DFT results

CuAl<sub>5</sub> (P-3m1), -4.5% uniaxial deformation along [0001]
functional: EAM (force field)
remark: without LO-TO splitting
top optical phonon: 312 cm⁻¹

VNbO4 (Cmmm)
functional: PBEsol
density of states within about 0.2 eV of the Fermi level: 0.564 states/eV per atom
spin polarisation near the Fermi level: 82.53 %
largest spin moment on one atom: 1.483 μB